DFT results

Compound	Symmetry	System	Functional	Remark	Result
ZnNbF₆	R3̄	-	PET-MAD-S 1.6 (machine-learned potential)	-	softest optical mode frequency at q = 0 (negative if unstable) 118.7 1/cm
SrAuAs	P6₃/mmc	(112̄0) facet, 6.7 Å thick layer	PET-MAD-S 1.6 (machine-learned potential)	-	γ_surf 0.79 J/m2
BaAuSn	Imm2	(100) facet, 7.4 Å thick layer	r²SCAN+SOC	doubtful: it includes the strain energy of another functional's geometry	γ_surf 0.72 J/m2
BaMg₂Sn₂	P4/nmm	(100) facet, 7.3 Å thick layer	hybrid DFT (HSE06)	-	theoretical bandgap 0.00 eV
CuGaTe₂	P3m1	(112̄0) facet, 4.2 Å thick layer	DFT-PBEsol	-	electron affinity χ 3.49 eV
Na₂LiScCl₆	R3	-	r²SCAN50	-	theoretical largest E_g near the Fermi energy 9.015 eV; theoretical gap between the highest occupied and lowest unoccupied levels 9.015 eV
Rb5Cl4I	C2/m	(100) surface, 20.5 Å film	HSE12s	-	theoretical minimum direct energy gap 4.003 eV
HfTi5N4	P-1	neutral N vacancy (next to 1 Hf and 5 Ti), 30-atom cell, from the pure elements	r²SCAN+SOC	doubtful: it includes the strain energy of another functional's geometry	formation enthalpy 4.27 eV
ordered Cd₀.₅Hg₀.₅S₀.₂₅Se₀.₇₅	R3m	neutral Vac_Se (next to 1 Cd and 3 Hg), pure-element reservoirs, 32-atom supercell	MACE-MPA-0 (machine-learned potential)	-	formation enthalpy 1.90 eV
ordered AuBr₀.₅I₀.₅	-	S_I in a sheet, sublattice concentration 1/9	rMS-RPBEl	-	theoretical largest E_g near the Fermi energy 1.847 eV; theoretical gap between the highest occupied and lowest unoccupied levels 0.016 eV
Sr₂OTe	Cmcm	Sb_Te, sublattice concentration 1/8	TM	doubtful: it includes the strain energy of another functional's geometry	energy of substitution 2.21 eV
CoAl₃	P4₂/mnm	-	DFT-PBEsol	-	N(E) within ~0.4 eV of E_F 0.307 states/eV per atom